First-principles data

crystal	symmetry	method	computed min. direct gap [eV]
Na$_{3}$ScF$_{2}$I$_{4}$	#139	HSE03	3.763